Calculated properties

[WC] Mn2Pd3Ag4Au2 (space group C2/m) (remark: doubtful: it includes the strain energy of another functional's geometry): mixing energy relative to Mn₂Pd₃Au₆ and Mn₂Pd₃Ag₆ in the C2/m structure = -19.54 meV/atom